Calculated properties

With r2SCAN+rVV10, we obtain for MgCd3Se4 (I-42m) an energy to release solid Se of 1.43 eV per Se atom and a first-stage gravimetric selenium release capacity of 35.0 %. With r2SCAN+rVV10, we obtain for VCs3Se4 (Pnma) an energy to release solid Se of 1.71 eV per Se atom and a first-stage gravimetric selenium release capacity of 15.5 %. With r2SCAN+rVV10, we obtain for LaRbSe2 (R-3m) an energy to release solid Se of 3.80 eV per Se atom and a first-stage gravimetric selenium release capacity of 20.7 %. Calculations on NbCuK2Se4 (Fddd) with r2SCAN+rVV10 yield an energy to release solid Se of 0.86 eV per Se atom and a first-stage gravimetric selenium release capacity of 11.5 %.